{"compound": "ZrNi6Ge6", "space_group": "P-31m", "system": "neutral Zr-on-Ge antisite defect (site 1 of 3), cell size N_atoms = 39", "method": "DFT (PBEsol)", "D(E) averaged from about 0.4 eV below to about 0.4 eV above EF [states/eV per atom]": 0.617}